Computed values

According to HSE03, the Ti₃Ru (110) surface (No. 123) (4.3 Å thick) has an electron work function of 4.10 eV. At the mBEEF level, a neutral S vacancy (site 1 of 5) in Cd8S7Se (Pmm2) (32-atom cell, from the pure elements) (remark: doubtful: it includes the strain energy of another functional's geometry) shows an energy of formation of 3.11 eV.